Simulation summary

Formula & Space group & Theory & Nearest neighbours (Cu–Ga) [Å] & Nearest neighbours (Ag–Ga) [Å] \\
\hline
CuAgGa4 & P4/mmm, #123 & r2SCAN & 2.48 & 2.68 \\